Simulation summary

LAK on r²SCAN geometries predicts that a Ga atom (neighbours O at 1.91, 1.92, 2.01 and 2.03 Å; H at 1.61 Å; nearest metal Ga at 2.93 Å; 1.61 Å from the defect) at an O vacancy holding two H (charge +2; as one H on metal and a hydroxyl; the missing O was bonded to 3 Ga; nearest metals Ga at 1.6 Å, Ga at 2.1 Å, Ga at 2.7 Å, Ga at 2.9 Å and In at 3.4 Å) in a-InGaZnO4 cooled at a rate of 3 × 10¹² K/s (remark: such values missed their lab check; a learned potential made the glass; includes a lasting rearrangement of the glass) has a quadrupole coupling C_Q of ⁷¹Ga of -24.4 MHz and a field-gradient asymmetry η of 0.50.